Calculated properties

compound	symmetry	case	functional	result
antipolar orthorhombic zirconium(IV) oxide	-	(001) biaxial strain, ε = +0.8%	DFT (r2SCAN)	longest distance from O to its first shell of neighbours 2.240 Å; strain normal to the (001) plane -0.552 %
orthorhombic strontium hafnium oxide	Cmcm, orthorhombic	-1% uniaxial deformation along [100]	hybrid DFT (HSE06)	longest distance from O to its first shell of neighbours 2.071 Å; mean transverse strain 0.197 %
C10H24P2O4	C2/m	+1% uniaxial strain along [001]	rVV10	longest distance from O to its first shell of neighbours 1.270 Å; mean transverse strain -0.379 %
triclinic C$_{12}$H$_{10}$Cl$_{2}$ZnN$_{2}$O$_{4}$	P-1, triclinic	-1.5% uniaxial deformation along [100]	HSE06+D3	longest distance from O to its first shell of neighbours 1.235 Å; mean transverse strain 0.415 %
wadsleyite (dimagnesium silicate)	-	at 10 gigapascals	DFT (r2SCAN)	longest distance from O to its first shell of neighbours 1.999 Å; change in volume -4.989 %
Ga4TiO8	C2/m	at 4 GPa	DFT (r2SCAN)	longest distance from O to its first shell of neighbours 2.051 Å; change in volume -2.349 %
BiNbO4	C2/c	-1.5% biaxial strain in the (010) plane	hybrid DFT (HSE06)	longest distance from O to its first shell of neighbours 1.915 Å; strain normal to the (010) plane 1.403 %
orthorhombic C$_{6}$H$_{11}$NO$_{2}$	Pna2$_{1}$, orthorhombic	at 4 gigapascals	r2SCAN+D3(BJ)	longest distance from O to its first shell of neighbours 1.261 Å; change in volume -11.64 %
Ti3VO8	Immm	-	DFT (r2SCAN)	longest distance from O to its first shell of neighbours 1.983 Å
monoclinic CH$_{6}$N$_{4}$O$_{4}$	P2$_{1}$/c, monoclinic	at 2 gigapascals	HSE06+D3	longest distance from O to its first shell of neighbours 1.254 Å; change in volume -7.328 %
triclinic C$_{11}$H$_{13}$ClN$_{2}$O	P-1, triclinic	+0.5% uniaxial deformation along [100]	HSE06+D3	longest distance from O to its first shell of neighbours 1.004 Å
monoclinic Ta$_{2}$VScO$_{8}$	P2, monoclinic	(001) biaxial strain, ε = +3%	DFT (r2SCAN)	longest distance from O to its first shell of neighbours 2.209 Å; strain normal to the (001) plane -2.600 %
KSeO4	P-1	+2.25% uniaxial strain along [100]	hybrid DFT (HSE06)	longest distance from O to its first shell of neighbours 1.615 Å; mean transverse strain -0.707 %
Magnéli phase Ti$_{9}$O$_{17}$	-	(010) biaxial strain, ε = -1%	DFT (r2SCAN)	longest distance from O to its first shell of neighbours 2.159 Å; strain normal to the (010) plane 0.735 %
SOCl2	P21/c	at 1 GPa	HSE06+D3	longest distance from O to its first shell of neighbours 1.430 Å; change in volume -12.42 %
monoclinic lead(II) oxalate	C2/c, monoclinic	(010) biaxial strain, ε = +0.8%	r2SCAN+rVV10	longest distance from O to its first shell of neighbours 1.268 Å; strain normal to the (010) plane -1.048 %